Formula  Space group  Functional  E_f [eV atom⁻¹]  measured
cubic Rb3VSe4  I-43m, no. 217  PBE  -1.0  -
α-chromium(III) oxide  -  r2SCAN+U  -2.4  formation enthalpy = -272.4 kcal/mol, or -2.362 eV/atom (eskolaite, 298 K)
monoclinic Ba2Bi2O2S3  C2/m, no. 12  r2SCAN+rVV10  -1.8  -
tetragonal Pb2MnReO6  I4mm, no. 107  r2SCAN+U  -1.7  -